At the r2SCAN + SOC level, Cs3K3MnBr8 in No. 166 shows a μ_orb of Mn (spins ∥ c) of 0.012 μB and a local orbital moment on Mn for spin quantisation along the a axis of 0.011 μB.
At the r2SCAN + SOC level, TaMoMn4 in No. 216 shows a m_orb(Mn) for M ∥ b of 0.004 μB and a μ_orb of Mn (spins ∥ c) of 0.001 μB.
According to r2SCAN + SOC, TiFeCoGe in F-43m has a μ_orb of Fe (spins ∥ c) of 0.023 μB and a local orbital moment on Fe for spin quantisation along the a axis of 0.026 μB.
At the r2SCAN + SOC level, Hf4MnCuP2 in No. 6 shows a Mn orbital moment for magnetization along [1 0 −3] of 0.006 μB and an orbital contribution to the Mn magnetic moment with spins oriented along [1 0 0.36] of 0.000 μB.
At the r2SCAN + SOC level, K3Cr(PO4)2 in C2/m shows an orbital contribution to the Cr magnetic moment with spins oriented along [0.06 −0.02 1] of -0.028 μB and an orbital contribution to the Cr magnetic moment with spins oriented along [−1 1 0.08] of -0.026 μB.
According to r2SCAN + SOC, MgCrB4 in No. 191 has a μ_orb of Cr (spins ∥ c) of -0.016 μB.
At the r2SCAN + SOC level, MnPd12Sn3 in P4/mmm shows a μ_orb of Mn (spins ∥ c) of 0.014 μB and a local orbital moment on Mn for spin quantisation along the a axis of 0.015 μB.
According to r2SCAN + SOC, VFe3Co in No. 11 has an orbital contribution to the V magnetic moment with spins oriented along [−0.61 0 1] of -0.028 μB and an orbital contribution to the Co magnetic moment with spins oriented along [−0.61 0 1] of 0.071 μB.
According to r2SCAN + SOC, K3Sc2CrSe6 in C2/m has a local orbital moment on Cr for spin quantisation along the a axis of 0.002 μB and a m_orb(Cr) for M ∥ b of 0.002 μB.
According to r2SCAN + SOC, TaFeRhGa in No. 216 has a μ_orb of Rh (spins ∥ c) of 0.023 μB and a local orbital moment on Rh for spin quantisation along the a axis of 0.007 μB.
At the r2SCAN + SOC level, Co5Ni5Pt2 in No. 12 shows a m_orb(Pt) for M ∥ b of 0.098 μB and an orbital contribution to the Pt magnetic moment with spins oriented along [−0.21 0 1] of 0.092 μB.
At the r2SCAN + SOC level, Fe2Pd5Pt5 in C2/m shows a Fe orbital moment for magnetization along [403] of 0.077 μB and an orbital contribution to the Fe magnetic moment with spins oriented along [−0.12 0 1] of 0.074 μB.
According to r2SCAN + SOC, CrPd6Ag in No. 123 has a μ_orb of Cr (spins ∥ c) of 0.016 μB and a local orbital moment on Cr for spin quantisation along the a axis of 0.024 μB.
At the r2SCAN + SOC level, MnPt9Cu2 in No. 123 shows a μ_orb of Mn (spins ∥ c) of 0.027 μB and a local orbital moment on Mn for spin quantisation along the a axis of 0.030 μB.
At the r2SCAN + SOC level, Co3Ni in No. 11 shows a m_orb(Ni) for M ∥ b of 0.040 μB.
According to r2SCAN + SOC, Fe2Co2NiIrAl2 in No. 115 has a μ_orb of Fe (spins ∥ c) of 0.065 μB, a μ_orb of Ir (spins ∥ c) of 0.060 μB, a μ_orb of Al (spins ∥ c) of -0.003 μB, a Fe orbital moment for magnetization along [110] of 0.061 μB and a Ni orbital moment for magnetization along [110] of 0.039 μB.
At the r2SCAN + SOC level, MnAu4Zn5 in No. 123 shows a μ_orb of Mn (spins ∥ c) of 0.016 μB and a local orbital moment on Mn for spin quantisation along the a axis of -0.001 μB.
According to r2SCAN + SOC, FeIr2Al4 in No. 166 has a local orbital moment on Ir for spin quantisation along the a axis of 0.015 μB.
At the r2SCAN + SOC level, MnPt15In4 in No. 123 shows a μ_orb of Mn (spins ∥ c) of 0.029 μB and a local orbital moment on Mn for spin quantisation along the a axis of 0.031 μB.
According to r2SCAN + SOC, Ta6NbFe5 in Immm has a local orbital moment on Nb for spin quantisation along the a axis of 0.014 μB and a μ_orb of Nb (spins ∥ c) of 0.016 μB.
At the r2SCAN + SOC level, C12H12Br2MnN4O2 in No. 15 shows an orbital contribution to the Mn magnetic moment with spins oriented along [−0.77 −0.03 1] of 0.010 μB and an orbital contribution to the Mn magnetic moment with spins oriented along [−0.05 1 0] of 0.005 μB.
At the r2SCAN + SOC level, La2ScNi9 in No. 166 shows a μ_orb of Sc (spins ∥ c) of -0.005 μB.
At the r2SCAN + SOC level, CrRuPt2 in No. 123 shows a μ_orb of Ru (spins ∥ c) of 0.102 μB, a μ_orb of Pt (spins ∥ c) of 0.053 μB, a Cr orbital moment for magnetization along [110] of 0.059 μB, a Ru orbital moment for magnetization along [110] of 0.100 μB and a Pt orbital moment for magnetization along [110] of 0.054 μB.
According to r2SCAN + SOC, Zr4FeAg in No. 124 has a μ_orb of Fe (spins ∥ c) of 0.018 μB and a local orbital moment on Fe for spin quantisation along the a axis of 0.020 μB.
According to r2SCAN + SOC, HfZr2Fe3 in No. 123 has a μ_orb of Zr (spins ∥ c) of -0.004 μB.
At the r2SCAN + SOC level, YCoNi in No. 74 shows an orbital contribution to the Y magnetic moment with spins oriented along [0 1 0.85] of -0.001 μB, an orbital contribution to the Co magnetic moment with spins oriented along [0 1 0.85] of 0.075 μB, an orbital contribution to the Ni magnetic moment with spins oriented along [0 1 0.85] of 0.027 μB, an orbital contribution to the Y magnetic moment with spins oriented along [0 1 −0.58] of -0.003 μB, an orbital contribution to the Co magnetic moment with spins oriented along [0 1 −0.58] of 0.072 μB and an orbital contribution to the Ni magnetic moment with spins oriented along [0 1 −0.58] of 0.019 μB.
At the r2SCAN + SOC level, Sc3CrS6 in No. 148 shows a μ_orb of Cr (spins ∥ c) of -0.019 μB and a local orbital moment on Cr for spin quantisation along the a axis of -0.017 μB.
According to r2SCAN + SOC, AgCrSnS3 in No. 63 has a local orbital moment on Cr for spin quantisation along the a axis of -0.022 μB and a m_orb(Cr) for M ∥ b of -0.022 μB.
At the r2SCAN + SOC level, TiCoPdSn in No. 216 shows a Ti orbital moment for magnetization along [1 −1 1] of 0.014 μB and a Ti orbital moment for magnetization along [110] of 0.000 μB.
At the r2SCAN + SOC level, CaRu2O6 in No. 162 shows a μ_orb of Ru (spins ∥ c) of -0.011 μB and a Ru orbital moment for magnetization along [1 −1 0] of -0.011 μB.
According to r2SCAN + SOC, TaMn2Pd9 in No. 123 has a μ_orb of Mn (spins ∥ c) of 0.018 μB and a local orbital moment on Mn for spin quantisation along the a axis of 0.017 μB.
At the r2SCAN + SOC level, TiNb3Fe8 in No. 160 shows a μ_orb of Ti (spins ∥ c) of -0.023 μB and a local orbital moment on Ti for spin quantisation along the a axis of -0.020 μB.